| Compound | Symmetry | Case | Method | E<sub>vac</sub> − E<sub>VBM</sub> [eV] |
|---|---|---|---|---|
| B1 lanthanum arsenide | - | (001)-oriented surface, 9.2 Å thick layer | r²SCAN | 3.80 |
| HfO2 | P42/nmc | (100) surface, 5.3 Å film | GGA-PBEsol | 4.61 |
| PbO (lead(II) oxide) | Pmn2<sub>1</sub> | 2D form, 4 monolayers | r²SCAN+D3(BJ) | 4.77 |
| Bi<sub>2</sub>Te<sub>2</sub>Se | R-3m | 2D form, 3 monolayers | PBE0@PBE | 5.38 |